First-principles data

Crystal & System & Theory & Remark & Energy barrier for the molecule to penetrate the adlayer, relative to the gas phase [eV] \\
\hline
SiH4* on Cl-precovered Mo(110), 8.9 Cl nm⁻² & slab area 1.12 × 10⁻¹⁴ cm² per cell & r²SCAN+rVV10//rev-vdW-DF2 & a rough estimate, and no saddle & 0.68 \\